Calculated properties

PBEsol run on Cu₂BiAlSe₄ [I-42m, no. 121] (remark: doubtful: the gap is so narrow that the bands may be inverted) finished: electron effective mass = 0.67 m_0
r2SCAN run on Y3Al3In2N8 [P2/m], on the lattice of Y3Sc3In2N8 finished: electron effective mass = 0.21 m_0
PBEsol run on Tl₂PdF₃Br [Amm2, no. 38], +2.25% shear, axes [001] and [100] finished: electron effective mass = 0.84 m_0
r2SCAN run on Be3Zn3Se4Te2 [P3m1] finished: electron effective mass = 0.17 m_0
LDA run on Sn₃P₄ [P-43m, no. 215], biaxial ε∥ = +1.6%, (111) plane finished: electron effective mass = 0.31 m_0
r2SCAN run on C₂H₇N₃O₂ [P-1, no. 2], biaxially strained by +2.4% in the (010) plane, cell otherwise fixed finished: electron effective mass = 3.70 m_0
r²SCAN+D3(BJ) run on C10H15N3O8 [P1] (remark: doubtful) finished: electron effective mass = 5.13 m_0
HSE06+D3 run on C₂H₄N₂Se₂ [P2₁/c, no. 14], external pressure of 2 GPa (remark: doubtful) finished: electron effective mass = 1.42 m_0
MS2 run on K2LiCrH6 [P-3m1] finished: electron effective mass = 1.29 m_0
HSEsol run on Xe [P6₃/mmc, no. 194], external pressure of 3 GPa finished: electron effective mass = 0.31 m_0
r2SCAN run on K2BaMnV2O8 [P-3m1], +1% biaxial strain in the (11-20) plane (remark: doubtful: the result may have an error that comes from the set-up or the analysis) finished: electron effective mass = 1.92 m_0
r2SCAN run on β-Ge₃N₄ [P6₃/m, no. 176], biaxial ε∥ = +1%, (11-20) plane finished: electron effective mass = 0.25 m_0
r2SCAN run on Be₂BO₃H [R-3c, no. 167], biaxial ε∥ = +3%, (0001) plane finished: electron effective mass = 1.46 m_0
PBEsol run on AgIn₄I₅ [R-3m, no. 166] finished: electron effective mass = 0.34 m_0
r2SCAN run on ScAlN₂ [Pca2₁, no. 29] finished: electron effective mass = 0.78 m_0
PBEsol run on BaYBS₄ [C2/m, no. 12], lattice parameters set to BaBiBS₄ values finished: electron effective mass = 0.64 m_0
PBEsol run on Al2SSeTe [P1], P1 order with 62% unlike pairs (remark: doubtful: it relaxed to a cell whose proportions differ from the given one's by over 8%) finished: electron effective mass = 0.39 m_0
PBEsol+D3 run on Cu₂HgSiS₂Se₂ [Fmm2, no. 42] finished: electron effective mass = 0.12 m_0
vdW-DF3-opt2 run on Rb2KCu3P2 [R-3m] finished: electron effective mass = 0.45 m_0
revTPSS run on C₁₈H₈Se₄ [P2₁/c, no. 14], lattice parameters set to C₁₈H₈S₄ values finished: electron effective mass = 2.67 m_0
rev-vdW-DF2 run on ZrP2O6H2 [P-3m1], -1.6% biaxial strain in the (0001) plane (remark: doubtful) finished: electron effective mass = 1.14 m_0
PBEsol+D3(BJ) run on Rb₃SbF₆ [R3, no. 146], biaxial ε∥ = +1%, (0001) plane (remark: doubtful) finished: electron effective mass = 2.03 m_0
rev-vdW-DF2 run on As2S3 [P-1] finished: electron effective mass = 0.61 m_0
LDA run on C14H14F2N2OZn [P-1] finished: electron effective mass = 3.14 m_0